Simulation summary

compound	space group	functional	result
As1 Nb2 Sb2 Ta1	Imm2, no. 44	r²SCAN	lowest optical phonon at the zone centre (negative if imaginary) 38.67 cm⁻¹
V1 Zn3	Fm-3m, no. 225	AM05	density of states within about 0.2 eV of the Fermi level 0.763 states/eV per atom; mean Fermi velocity 2.967 10⁵ m/s; spin polarisation near the Fermi level 62.45 %